Computed values

Ta4ReWMnCr (Pmm2) (3 + 3 superlattice) was studied in PBEsol, where its density of states within about 0.4 eV of the Fermi level equals 0.589 states/eV per atom.
tetragonal BaCoRhAs₂ (#119) was studied in AM05, where its density of states within about 0.4 eV of the Fermi level equals 0.787 states/eV per atom.
orthorhombic ZnInPO (#26) was studied in BEEF-vdW, where its density of states within about 0.4 eV of the Fermi level equals 0.094 states/eV per atom.
hexagonal titanium(II) sulfide (#187) was studied in MS2, where its density of states within about 0.4 eV of the Fermi level equals 0.257 states/eV per atom.
Within r2SCAN, tetragonal ZrNiAuSi₂ (#119) is found to have a density of states within about 0.4 eV of the Fermi level of 0.360 states/eV per atom.
Within TM, YZrNi2Al (Imm2) is found to have a density of states within about 0.4 eV of the Fermi level of 0.918 states/eV per atom.
tetragonal MnCoZn₂ (#123) was studied in HSEsol, where its density of states within about 0.4 eV of the Fermi level equals 0.242 states/eV per atom, its spin polarisation near the Fermi level equals -3.41 % and its largest spin moment on one atom equals 3.905 μB.
Within r2SCAN, monoclinic Ti₂W₂C₃ (#12) is found to have a density of states within about 0.4 eV of the Fermi level of 0.330 states/eV per atom.
Within PBEsol+SOC, orthorhombic Ti₆WIr₅ (#65) is found to have a density of states within about 0.4 eV of the Fermi level of 0.876 states/eV per atom.
orthorhombic Y₂PdAl (#38) was studied in HSE06, where its density of states within about 0.4 eV of the Fermi level equals 0.694 states/eV per atom.
Within vdW-DF-cx, WNi3 (P4/mmm) is found to have a density of states within about 0.4 eV of the Fermi level of 1.501 states/eV per atom.
orthorhombic MoCrNi (#74) was studied in PBEsol, where its density of states within about 0.4 eV of the Fermi level equals 1.157 states/eV per atom.
tetragonal TiPtNiCd (#119) was studied in r2SCAN, where its density of states within about 0.4 eV of the Fermi level equals 0.637 states/eV per atom.
AlB2-type tungsten diboride was studied in LDA, where its density of states within about 0.4 eV of the Fermi level equals 0.448 states/eV per atom.
Hf3Zr3Ru4Ir2 (P4/mmm) (1 + 1 superlattice) was studied in HSE06, where its density of states within about 0.4 eV of the Fermi level equals 0.392 states/eV per atom.
Within PBEsol, monoclinic Ba₂Au₂GaSn (#14) (2/2 superlattice) is found to have a density of states within about 0.4 eV of the Fermi level of 0.596 states/eV per atom.